DFT results

* InAuLaSr (space group F-43m), neutral antisite La on the In sublattice (LaIn), supercell size: 32 atoms, reference: pure elements: HSE06 (remark: doubtful: it includes the strain energy of another functional's geometry) E_f 2.24 eV
* InIrO4 (space group P2/c), (001) facet, film 10.6 angstroms in thickness: LDA (VWN) mean density of states in a window of roughly ±0.2 eV centred on EF 0.710 states/eV per atom
* AgHf, film, in (001) orientation,, approx. thickness 13 Å, Zr instead of the outermost Hf: PBEsol+SOC workfunction 4.12 eV
* Zr2RuGa3 (space group P63/mmc): r2SCAN+SOC mean density of states in a window of roughly ±0.4 eV centred on EF 0.655 states/eV per atom